Simulation summary

Compound & Space group & System & experiment & Theory & Remark & Result \\
\hline
Ti2GaN & P63/mmc & Ag substituting for Ti, 1 in 16 & - & r²SCAN+SOC & - & substitution energy 3.49 eV \\
NiTa2O6 & P42/mnm & - & - & HLE16 & - & magnetization M 0.22 μ_B/atom \\
LaRh2Zn5 & Immm & - & - & DFT (PBEsol) & - & near-Fermi-level density of states (DOS, window half-width ≈ 0.2 eV) 0.440 states/eV per atom; G_H 25.12 GPa; Young's modulus E in the Hill approximation 69.00 GPa; ν (Hill average) 0.373; longitudinal sound velocity v_l (polycrystalline) 3.885 km s⁻¹; polycrystalline shear wave velocity 1.747 km s⁻¹ \\
Ga6Te2Se3S & Cm & sheet, 2-layer slab & - & rev-vdW-DF2 & doubtful & valence band maximum below the vacuum level 5.69 eV \\
Ti8SiC3 & R-3m & zirconium-for-titanium substitution (Zr_Ti) (3-fold site), 1/16 substitution & - & hybrid DFT (HSE06) & - & substitution energy -0.46 eV \\
Rb2MnF5 & P4/mmm & Co substituting for Mn, 1 in 4 & - & DFT (PBEsol) & doubtful: the moment doesn't fit the electron count, so bands are partly filled on this k-mesh & calculated largest eigenvalue gap in the neighborhood of the Fermi level 0.609 eV; calculated electronic gap between occupied and empty levels 0.000 eV \\
Sc2Zr2SeS5 & Pm & - & - & hybrid DFT (HSE06) & - & calculated band-gap energy 0.00 eV \\
SrAg6Zn6 & C2/m & - & - & hybrid DFT (HSE06) & - & near-Fermi-level density of states (DOS, window half-width ≈ 0.4 eV) 0.284 states/eV per atom \\
Sr3Au4Cu2 & C2/m & silver-for-copper substitution (Ag_Cu), 1/6 substitution & - & DFT (r2SCAN) & - & near-Fermi-level density of states (DOS, window half-width ≈ 0.4 eV) 0.368 states/eV per atom \\
IrAl3 & P6_3/mmc & indium-for-iridium substitution (In_Ir), x_In = 25% & - & hybrid DFT (HSE06) & - & near-Fermi-level density of states (DOS, window half-width ≈ 0.4 eV) 0.176 states/eV per atom \\
W2MoS4Te2 & - & neutral molybdenum-on-tellurium antisite defect (Mo_Te) (next to 1 Mo and 2 W) in a sheet, 27-atom supercell & - & SCAN & - & net spin magnetization integrated over the cell 2 μB; maximum local spin moment 1.776 μB \\
ordered Mg0.125Zn0.875S0.875Te0.125 & P1 & antimony-for-zinc substitution (Sb_Zn) (site 3 of 7), 1/14 substitution & - & DFT (r2SCAN) & - & a 3.897 Å; cell length b 7.649 Å; c 12.12 Å; avg. dopant–NN distance (4 neighbors) 2.805 Å; lattice volume change on a per-atom basis 2.193 % \\
orthorhombic-II hafnia & - & magnesium-for-hafnium substitution (Mg_Hf), 1/8 substitution & HfO2 (phase not stated): band gap 6.0 eV (gate dielectric) & hybrid DFT (HSE06) & - & calculated largest eigenvalue gap in the neighborhood of the Fermi level 3.507 eV; calculated electronic gap between occupied and empty levels 1.183 eV; net spin magnetization integrated over the cell 2 μB; maximum local spin moment 0.522 μB \\
TaNi3 & - & (0001) film, approx. thickness 13 Å, Co instead of the outermost Ni & - & DFT (PBEsol) & - & average nearest-neighbor distance 2.470 Å; thickness between the outermost atoms 10.46 Å; distance from a substituent to the closest unsubstituted atom of the slab 2.413 Å \\
Sr2MgBi2(110) surface & Cmc2_1 & film thickness 9.4 Å & - & HISS & - & calculated minimum vertical band gap 1.013 eV \\
Cs2GeBr6 & Fm-3m & neutral bromine-on-germanium antisite defect (Br_Ge), 36-atom supercell & - & PBEsol+D3(BJ) & doubtful & calculated largest eigenvalue gap in the neighborhood of the Fermi level 0.312 eV \\